DFT results

polar o-ZrO2 with 6.25% of the cations replaced by Ba and 3.12% of the O sites left vacant as compensation, Zr30Ba2O62 SQS (one configuration), (111) film strained biaxially by 0%, collective polarization reversal, anions crossing the cation planes, Pbcm-mediated by DFT-r2SCAN (remark: the same calculation in r2SCAN+rVV10 missed its lab check; real films switch at far lower fields) -> Ec,int from the path's maximum slope, forward direction 16.5 MV/cm, homogeneous-switching coercive field from the path's steepest slope, backward 14.6 MV/cm
Mg in P63/mmc, mode I cleavage on (01-12), interlayer spacing 0.63 Å at the cleavage plane by DFT-r2SCAN -> decohesion stress at 1.4 Å opening without atomic relaxation 6.31 GPa, decohesion stress at 1.9 Å opening without atomic relaxation 3.94 GPa, decohesion stress at 2.6 Å opening without atomic relaxation 2.04 GPa, decohesion stress at 3.6 Å opening without atomic relaxation 0.79 GPa
BP:C (F-43m, [C] = 2.7×10²¹ cm⁻³, 6.25% of the B sublattice), periodically repeated neutral dopants, lattice constants fixed at the undoped r2SCAN values, no SOC by HSE06 on r2SCAN geometries (remark: not checked against measurements) -> εF − εc for rigid undoped-host bands at matched electron concentration 0.476 eV, rigid-band density of states at the Fermi level of the undoped host at the same electron concentration 9.5e+21 per eV per cm³
amorphous SiO2 with one OH group per six Si atoms (Si36O75H6 model), reaction Si-O + CH3OH → Si-OCH3 + H-O of one molecule with one Si-O bond, at the top of the reaction barrier for one typical 1.62 Å bond, first shell of attacked Si: 4 O, of departing O: 2 Si, starting angle at O 128° by r2SCAN+rVV10 (remark: the glass is a bond-switching model; the highest of 2 saddles; a higher saddle may lie on the way) -> Bader charge on the attacked Si atom 3.26 e, partial charge (Bader) on the leaving O -1.47 e, Bader charge on the O atom of the molecule -1.39 e, Bader charge q(H) of the transferred atom 0.64 e
amorphous Si40O70 cell representing SiOₓ at x = 1.75, reaction Si-Si + H2 → Si-H + H-Si of one molecule with one Si-Si bond, at one 2.33 Å bond picked for a low transition state and as typical, with the attacked Si bonded to 3 O and 1 Si, and the leaving Si to 2 O and 2 Si at angles of 103°, 113° and 114° to the bond by PBE0-D3(BJ) on r2SCAN+rVV10 geometries (remark: barely checked against measurements; the glass is a bond-switching model; other bonds change too; probably about 0.2 eV too low, to judge by coupled cluster on molecules) -> ETS (vs. free gas + empty glass) 2.30 eV, reaction barrier measured from the molecule's most stable state beside the bond 2.42 eV
baddeleyite (ZrO2), Mg_Zr-Ta_Zr, most stable configuration of each charge state by DFT-r2SCAN (remark: not checked against measurements) -> lowest principal value of the defect elastic dipole, q = -1, Fermi energy at the valence-band maximum (expansion positive) -9.7 eV, intermediate principal value of the elastic dipole tensor (positive = expansive) for charge state -1, Fermi level at the VBM -3.7 eV, largest eigenvalue of the defect force-dipole tensor at charge -1, with the Fermi level at the valence band edge (positive when the defect expands the lattice) -2.5 eV
layered hexagonal (held flat) AlN with Ca on 8.33% of the cation sites and Hf on 8.33% of the cation sites, clamped to the wurtzite phase's (0001) plane at 0% biaxial strain, one quasi-random Al40Ca4Hf4N48 cell by HSE06 on r2SCAN+rVV10 geometries (remark: not checked against measurements) -> ΔEv (Ev minus that of the wurtzite film, anion-referenced) 0.87 eV, conduction band minimum relative to that of the wurtzite film, aligned at the anions 0.09 eV
bare w-ZnO(10-10), Cl atom (in ClF2; bonded to 2 F, and to O of the surface) of reacted ClF3 (split into ClF2 (on O and Zn) and F (on Zn)), θ = 0.75 nm⁻² by r2SCAN ΔSCF on r2SCAN+rVV10 geometries (remark: not checked against measurements; other products may be lower; less sure, as electrons probably drifted into a level that the hole pulls down; functionals disagree widely) -> XPS chemical shift of Cl 2p3/2 vs. Cl bonded to 3 F in ClF3(g) -4.27 eV, final-state component ΔE_final of the Cl 2p3/2 shift from Cl bonded to 3 F in ClF3 gas -3.63 eV
fivefold-coordinated site on ScF3(100), ligand transfer F* + BBr3 → Br* + BFBr2, which hands Br to a top Sc atom (originally bonded to 5 F), A = 1.62 nm² per surface cell by ωB97M-V//r2SCAN+rVV10 (remark: r2SCAN+rVV10 missed its lab check on barriers; a higher saddle may lie on the way; a lower path may exist; the saddle covers only a later part of the step) -> barrier height measured from the adsorbed state 0.28 eV, apparent activation barrier relative to the separated reactants -1.24 eV
TiC in Fm-3m, Nb in solid solution, chemical potentials bounded by the elemental phases or spontaneous vacancy formation, competing compounds not considered by DFT-r2SCAN (remark: not checked against measurements) -> activation energy for interstitial diffusion at equilibrium under Ti-rich conditions, referenced to the most stable site 11.77 eV, activation energy for interstitial diffusion at equilibrium under C-rich conditions, referenced to the most stable site 12.57 eV
pristine (0001) facet of Co, ordered monolayer of the carboxylic acid C13H10O2 (R-COOH → RCOO* + ½ H2, R = biphenyl-4-yl), molecules packed at 3.81 per nm², 2 to a cell by rev-vdW-DF2 (remark: not checked against measurements; uncertain by about 0.2 μB) -> adsorbate-induced shift in the spin moment of the FM slab -0.1 μB per molecule
gas-phase protolysis Ta((CH3)3CN)(N(CH3)2)3 + CH3CH(CH3)OH → Ta(CH3CH(CH3)O)((CH3)3CN)(N(CH3)2)2 + HN(CH3)2 by transition-state theory with Eckart tunneling on r2SCAN-D4//ωB97X-D3(BJ) (remark: the same calculation in ωB97M-V missed its lab check on rates; overstated, as the saddle lies below the reactants) -> log10 rate constant (cm3 molecule-1 s-1, 100 °C, high-P limit) -11.5, log10 rate constant (cm3 molecule-1 s-1, 200 °C, high-P limit) -12.5, log10 rate constant (cm3 molecule-1 s-1, 300 °C, high-P limit) -13.2, log10 rate constant (cm3 molecule-1 s-1, 400 °C, high-P limit) -13.6
bare Ru(0001), band of the antisymmetric C-H stretch of CH3 bonded to N (2 modes per cell) at the reacting site before the step NMe2* → MeN=CH2* + H* (earlier: NMe2 is adsorbed alone), 1.0 nm² cell by rev-vdW-DF2 -> average length of the stretching bonds 1.107 Å
B diffusion along the Σ9 (114)[1-10] symmetric tilt grain boundary in bcc W by DFT-PBEsol (remark: the same calculation in r2SCAN missed its lab check) -> diffusion activation energy along [1-10], including any defect formation 2.15 eV, diffusion activation energy along [22-1], including any defect formation 4.35 eV, change in diffusion activation energy from bulk to boundary (direction of lowest activation energy) 0.55 eV, lowest grain-boundary diffusion activation energy relative to bulk, including the segregation energy -3.60 eV
pristine (111) facet of Ni, ordered monolayer of the phosphonic acid C12H24F3O3P (R-PO(OH)2 → RPO3H* + ½ H2, R = 12,12,12-trifluorododecyl) by BEEF-vdW on rev-vdW-DF2 geometries (remark: not checked against measurements; a small difference, which magnifies errors) -> reaction energy ΔEr per molecule inserted into the monolayer (from 3.21 to 3.85 molecules/nm², negative if downhill) 0.7 eV, reaction energy ΔEr per molecule inserted into the monolayer (from 3.85 to 4.81 molecules/nm², negative if downhill) -3.0 eV
hydroxylated (0001) surface of hexagonal La2O3 with 10.0 OH groups per nm², O atom (in C5H7O2; bonded to C, and to 2 La of the surface) of reacted acetylacetone (enol) (split into C5H7O2 (on La) and H (on O)), θ = 0.83 nm⁻² by HSE06 ΔSCF on r2SCAN+rVV10 geometries (remark: not checked against measurements; one of several forms of this termination; the surface is metastable, as it has a lower form; other products may be lower; a little less sure, as it converged slowly) -> O 1s binding energy shift relative to O bonded to C in gas-phase acetylacetone -1.91 eV
IrO2 in P42/mnm, vacancy-mediated rhenium diffusion, substituting for Ir, as a complex with a vacant Ir site by DFT-r2SCAN (remark: not checked against measurements; a lower path may be missing; activation energies built on it missed their lab check) -> Em (3D) 5.89 eV, highest transition-state energy among the impurity hops, referenced to the ground-state impurity–vacancy complex 5.46 eV
reaction Ni(CH2CHCH2)(Cp)* → Ni(CH2CHCH)(Cp)* + H* on Si-terminated NiSi2(111) precovered with 15.6 Ni per nm², lateral cell area: 1.15 nm² by harmonic transition-state theory on rev-vdW-DF2 (remark: this method missed its lab check on clean surfaces' barriers; may be too fast, as any rise to the separated fragments isn't counted) -> log10 of the forward rate constant in s⁻¹ at 200 °C 2.6, log10 of the forward rate constant in s⁻¹ at 300 °C 4.4, log10 of the forward rate constant in s⁻¹ at 400 °C 5.6, log₁₀ of the surface reaction probability per collision from the gas phase at 300 °C 0.0
In-Ga-Zn oxide (amorphous, 1:2:1 metal atomic ratio), O atom (neighbours Zn at 1.94 Å (which has 4 O), Ga at 1.99 Å (4 O), In at 2.10 Å (4 O), Zn at 2.11 Å (5 O); 2.41 Å from the defect) at an O vacancy (charge +2; the missing O was bonded to 1 In, 1 Ga and 1 Zn; nearest metals Zn at 2.5 Å, In at 2.8 Å, Ga at 2.9 Å, Ga at 3.2 Å and Zn at 3.3 Å) by LAK ΔSCF on r2SCAN geometries (remark: not checked against measurements; a learned potential made the glass; without the cell's charged background, about 0.2 eV higher per unit of positive charge) -> XPS chemical shift ΔEb of the O 1s level relative to its mean in the defect-free film 0.50 eV
polar o-ZrO2 with 6.25% of the cations replaced by Nd and 1.56% of the O sites left vacant as compensation, in-plane cell vectors of the polar phase's (001) plane scaled by -2% biaxial strain, own orientation of lowest energy, one special quasi-random Zr30Nd2O63 cell by HSE06 on r2SCAN+rVV10 geometries (remark: not checked against measurements) -> energy relative to the polar orthorhombic Pca2_1 film -21.1 meV per formula unit
aqueous conversion of [Ba(C3H2O4)(H2O)8] (tricapped trigonal prismatic, singlet, ligand bound by 1 carboxyl O) to [Ba(C3H2O4)(H2O)6] (dodecahedral, singlet, ligand bound by 2 carboxyl O), balanced by liquid water; ligand, in any protonation state: malonate by LC-ωPBE-D3(BJ)/SMD//B3LYP-D4 with no outer waters (remark: not checked against measurements) -> standard Gibbs free energy change at 25 °C -23.2 kJ mol⁻¹
amorphous phase of GeS2, reaction Ge-S + HCl → Ge-Cl + H-S of one molecule with one Ge-S bond, for one 2.35 Å Ge–S bond chosen for its low-energy transition state, attacked Ge coordinated by 2 S, leaving S by 2 Ge, Ge–S–Ge angle 83° by r2SCAN on r2SCAN+rVV10 geometries (remark: the same calculation in r2SCAN+rVV10 missed its lab check on reaction energies; a learned potential made the glass; the attacked bond doesn't fully break) -> reaction energy relative to the gas-phase molecule and the pristine glass (negative = exothermic) -0.47 eV
interstitial C near the interface of SiO2 on the polar faces of 4H-SiC (model 3), 1.5 Å into the 4H-SiC from interface 1, the Si face, (0001), of 4H-SiC against SiO2, bonded to 2 C + 1 Si at charge +2, bonded to 1 C + 3 Si at charge -2 by TASK (remark: one site in one model; its depth differs with its charge; the same calculation in HSE06 missed its lab check) -> U_eff = E(q+1) + E(q−1) − 2E(q) at q = -1 0.59 eV
Ni2Si in Pnma, vanadium interstitial by optB86b-vdW on r2SCAN geometries (remark: not checked against measurements; it pushes an atom of Ni off its site) -> dissolution energy of V, referenced to bulk V 3.29 eV
In-Ga-Zn oxide (amorphous, 10:1:1 metal atomic ratio), O atom (bonded to 3 In at 2.09 to 2.21 Å), defect-free quenched configuration #7 by r2SCAN with semicore states (remark: such values missed their lab check; a learned potential made the glass) -> ¹⁷O quadrupolar coupling constant C_Q -2.86 MHz
reaction of H3O⁺(aq) with the WO3 model cluster WO2(OH)-OWO2OH that hydrolyzes the W–O bond, microsolvated by 2 additional H2O, c(etchant) = 1 mol/L, bond hydrolysis by LC-ωPBE-D3(BJ)/SMD//B3LYP-D4 (remark: this method missed its lab check; the change with temperature is unreliable; rough, as its top isn't a saddle; the metal has fewer neighbors than in many solids, so may react far more easily than its film; the metal may hold too few waters; ωB97M-V's barriers on metals are below measured ones; forms with a further bridge, which can be much lower, were left out) -> log10 k (Eyring, per bond, k in s⁻¹, 80 °C, 1 M etchant) 8.4, log10 k (Eyring, per bond, k in s⁻¹, 160 °C, 1 M etchant) 7.6
Ir(111), with a quarter layer of O in fcc hollows (2×2), band of the bend of CH bonded to two C and Ru (the 2nd highest in wavenumber of 6 such; one mode per cell) at the reacting site after the step RuCp2 → Ru(C5H5)* + C5H5*, 1.0 nm² cell by DFT-PBEsol (remark: not checked against measurements; the product may have lower forms) -> IR intensity per cell with the field normal to the surface 0.0 km/mol
gaseous LaCl3(NMe3), name: trichloro(trimethylamine)lanthanum by ωB97M-V//ωB97X-D3(BJ) (remark: not checked against measurements) -> ionization energy without geometry relaxation 10.55 eV, ionization energy (adiabatic, cation in loosely held pieces) 8.55 eV, AEA 0.44 eV, vertical electron detachment energy of the anion 1.05 eV
AlTi2C in P63/mmc, one P atom captured by the Al monovacancy, phosphorus with 6 Ti and 6 Al in its coordination shell by PBEsol on rescaled r2SCAN geometries (remark: not checked against measurements) -> vacancy trapping energy of interstitial phosphorus neglecting zero-point energy (positive when trapping is favorable) 3.41 eV, Eb(P–vacancy) for interstitial P (positive = bound, incl. r²SCAN ZPE) 3.43 eV
reactant-side complex in the gas-phase protolytic ligand exchange InCl3 + (CH3)2NNH2 → In(CH3N(CH3)NH)Cl2 + HCl, multiplicity: singlet by ωB97X-D3(BJ) -> entropy minus the summed entropies of the isolated reactants, all at 1 bar and 298 K -173.6 J/(mol K), Hirshfeld charge of the first reactant fragment -0.31 e
gas-phase reaction between Ti(CH3CH(CH3)O)4 and Al(CH3)3 that forms Ti(CH3CH(CH3)O)3(CH3) and Al(CH3CH(CH3)O)(CH3)2 by PBE0-D3(BJ)//ωB97X-D3(BJ) (remark: not checked against measurements) -> ΔH_rxn at 298 K 13.9 kJ mol⁻¹
the reaction Al(dmap)(CH3)* → Al(CH3)* + dmap* on Al-terminated NiAl(100), dmap: 1-dimethylamino-2-propoxide by rev-vdW-DF2 (remark: the barrier may be far too high, as the path may not begin at the reactant's lowest pose; DFT didn't follow the whole path) -> stretched Al-O bond length in the TS geometry (bond breaking) 2.63 Å, TS imaginary mode frequency with a frozen slab (absolute value) 126 cm^-1, ZPVE correction to the forward barrier height -0.04 eV